Calculated properties

We ran PBEsol on a (11-20)-oriented surface of rhombohedral OsTlO3 [R-3, #148] (10.9 Å thick) and found that its vacuum work function is 4.16 eV.

We ran PBEsol on a (110)-oriented surface of tetragonal MgSc5Ni4 [P4/mmm, #123] (6.7 Å thick) (remark: doubtful) and found that its density of states within about 0.2 eV of the Fermi energy is 0.737 states/eV per atom.

When a (100)-oriented surface of tetragonal Ag2HgGeSe4 [I-42m, #121] (11.8 Å thick) is calculated with HISS+SOC, the E_vac − E_CBM is 5.01 eV.

When a (110)-oriented surface of monoclinic AgAsO3 [C2/m, #12] (12.2 Å thick) is calculated with HSE06 (remark: doubtful: it includes the strain energy of another functional's geometry), the surface energy is 0.51 J m⁻².

When monoclinic PdPt5B4 [C2, #5] is calculated with r²SCAN, the heat of formation is -0.24 eV per atom.

We ran HSEsol on a (001)-oriented surface of tetragonal MgZnO2 [I4_1/amd, #141] (6.4 Å thick) and found that its E_vac − E_VBM is 5.51 eV.

We ran MACE-MPA-0 (machine-learned potential) on a (010)-oriented surface of orthorhombic SrAgBi [Pnma, #62] (9.9 Å thick) and found that its surface energy is 0.53 J m⁻².

When a (101)-oriented surface of tetragonal Fe2PtPdNi2 [P4/mmm, #123] (10.2 Å thick) is calculated with r²SCAN+rVV10, the density of states within about 0.2 eV of the Fermi energy is 0.780 states/eV per atom, the degree of spin polarisation around EF is -56.72 % and the maximum site-projected spin moment is 3.265 μB.

We ran LDA on a (110)-oriented surface of cubic YZrZn2 [Fm-3m, #225] (9.6 Å thick) and found that its density of states within about 0.2 eV of the Fermi energy is 1.061 states/eV per atom.

When monoclinic In5GaSe3S3 [Cm, #8] is calculated with r²SCAN+D3(BJ), the direction-averaged hole mass mh (harmonic mean) is 0.309 m_e.

When a Si-for-Ge substitution (site 1 of 3) in orthorhombic La2Cu3MnGe4 [C222, #21] (1 out of 12) is calculated with r²SCAN, the density of states within about 0.4 eV of the Fermi energy is 0.292 states/eV per atom, the degree of spin polarisation around EF is 14.80 %, the total spin moment ms of the cell is 12.26 μB and the maximum site-projected spin moment is 3.952 μB.

We ran vdW-DF2 on a neutral vacant Zn site in cubic Pd2AgZn [Fm-3m, #225] (32-atom supercell) and found that its density of states within about 0.4 eV of the Fermi energy is 0.252 states/eV per atom.

When the (010) surface of Sr2PdAuIn4 [Amm2] (9.1 Å film) is calculated with r²SCAN, the average distance from each atom to its closest neighbor is 2.902 Å, the slab thickness d between the centres of the outermost atoms is 6.999 Å and the minimum distance between any two atoms is 2.729 Å.

We ran sX-LDA on a neutral vacant S site (site 4 of 6) in monoclinic MgCd3S3Te [Cm, #8] (32-atom supercell) and found that its calculated largest eigenvalue gap in the neighborhood of the Fermi level is 1.274 eV and its calculated E_LUMO − E_HOMO is 1.274 eV.

When a (11-20)-oriented surface of hexagonal Sc3Zr [P-6m2, #187] (6.5 Å thick) is calculated with r²SCAN+SOC, the vacuum work function is 3.12 eV.

We ran BEEF-vdW on a (11-20)-oriented surface of rhombohedral HgInPSe [R3m, #160] (12.6 Å thick) (remark: doubtful: it includes the strain energy of another functional's geometry) and found that its surface energy is 0.37 J m⁻².